Calculations on KCsSe (#129) with r²SCAN yield a hole effective mass (harmonic mean over directions) of 1.741 m_0.
Calculations on Zn3Cd2Se3Te2 (#160) with HSE06 yield a frequency of the lowest Γ-point optical mode (negative values denote imaginary frequencies) of 26.63 cm-1.
With r²SCAN, we obtain for SrPdBi2O6 (R3) an enthalpy of formation of -1.36 eV atom⁻¹.
With PBEsol, we obtain for VPt2Ga (Fm-3m) a frequency of the lowest Γ-point optical mode (negative values denote imaginary frequencies) of 49.85 cm-1.
Calculations on Zn3HgS4 (#8) (at 0.5 GPa) with r2SCAN+D3(BJ)-ATM yield a volume per atom of 20.7 Å3/atom.
With r²SCAN, we obtain for nickel stannate (#161) (remark: not the ground state; doubtful) a hole effective mass (harmonic mean over directions) of 1.835 m_0.
With SG4, we obtain for Sn3Pd2 (#164) (on the lattice of Pd2Ga3) an electronic DOS in a window of about ±0.2 eV centered on the Fermi energy of 0.373 states/eV per atom.
Calculations on NaKCsSb (#164) (-3% uniaxial strain along [11-20]) with PET-OMat-S (machine-learned potential) yield a frequency of the lowest Γ-point optical mode (negative values denote imaginary frequencies) of 29.69 cm-1.
Calculations on Zn4MgSe4Te (#8) with r²SCAN yield an enthalpy of formation of -0.90 eV atom⁻¹.
With PBEsol, we obtain for MgPbC4N4S4 (I-4) a volume per atom of 19.6 Å3/atom.
With r²SCAN, we obtain for NiAg2GeS4 (#82) an enthalpy of formation of -0.32 eV atom⁻¹.
With PBEsol, we obtain for cobalt distannide (#225) an electronic DOS in a window of about ±0.4 eV centered on the Fermi energy of 0.581 states/eV per atom and a maximum zone-centre vibrational frequency of the computational cell of 200.2 cm-1.
Calculations on In3Co3Pd2 (#189) with SCAN yield an electronic DOS in a window of about ±0.2 eV centered on the Fermi energy of 0.486 states/eV per atom, an electron spin polarization in an energy window around EF of -27.16 % and a largest local spin magnetic moment μ_spin of 1.723 μ_B.
Calculations on MoSi2-type Au2Al (I4/mmm) (+3% biaxial strain in the (110) plane) with PBEsol (remark: without LO-TO splitting) yield a top zone-centre optical mode of 249 cm-1.
With TM, we obtain for Al2SiTe (#122) (+2.25% shear strain between [001] and [100]) an energy difference ΔE with respect to the unstrained lattice of 1.542 meV atom⁻¹ and a shear stress σs of 0.849 GPa.
Calculations on AgKF2 (#166) with BEEF-vdW yield a volume per atom of 24.4 Å3/atom.
Calculations on gold(I) iodide (#216) with HSE06 yield a theoretical VBM–CBM gap of 0.67 eV.
With PET-OMat-S (machine-learned potential), we obtain for BiTiS2 (#187) a VRH shear modulus G of 27.71 GPa, a Young's modulus E in the Hill approximation of 73.39 GPa, a c11 of 106.9 GPa, a c12 of 44.01 GPa, a c13 of 36.58 GPa and a c33 of 193.9 GPa.
Calculations on CuAu2Pt3 (#164) (-1.5% uniaxial strain along [1-100]) with MN15-L yield an electronic DOS in a window of about ±0.2 eV centered on the Fermi energy of 0.449 states/eV per atom.
Calculations on Al3Cu4Ti (#123) with PBEsol yield an enthalpy of formation of -0.26 eV atom⁻¹.
Calculations on SnSi3S4Te4 (#1) with PET-OMAD-S+D3(BJ) (machine-learned potential) yield a bulk modulus K of 20 GPa.
Calculations on WRuNi2 (P4/mmm) with PBEsol yield a frequency of the lowest Γ-point optical mode (negative values denote imaginary frequencies) of 135.7 cm-1, a phonon-limited in-plane resistivity ρab at 300 K of 19.93 μΩ·cm, a ρph(300 K) along c of 18.65 μΩ·cm, an EPC constant λ of 0.313 and a 300 K electron mean free path of 7.826 nm.
Calculations on Cd2Si2PSb3 (#5) with HSE06 yield a maximum zone-centre vibrational frequency of the computational cell of 442.3 cm-1.
With SOGGA, we obtain for TiNb4 (Fmmm) an electronic DOS in a window of about ±0.4 eV centered on the Fermi energy of 1.433 states/eV per atom.